Simulation summary

| Crystal | Space group | Method | Refractive index extrapolated to infinite wavelength | High-frequency dielectric constant ε∞ | n(589 nm) | Optical birefringence (λ → ∞) | Birefringence at 589 nm | νd |
|---|---|---|---|---|---|---|---|---|
| TlCaBiI6 | P312 | r²SCAN+rVV10 shifted to the HSE06 gap | 2.28 | 5.20 | 2.47 | 0.004 | 0.003 | 8.3 |